First-principles data

[ωB97M-V//ωB97X-D3(BJ)] gas-phase dissociation Ge(NMe2)2⁺ → Ge(NMe2) + NMe2⁺ (rearranged) (remark: not checked against measurements): dissociation energy at 0 K = 1.28 eV
[ωB97M-V//ωB97X-D3(BJ)] gas-phase dissociation Pt(C2Me2)(CO)2⁻ → Pt(C2Me2)(CO)⁻ + CO, C2Me2: 2-butyne (remark: not checked against measurements; more diffuse functions might bind the anion more; the ion is at best metastable): dissociation energy at 0 K = 0.61 eV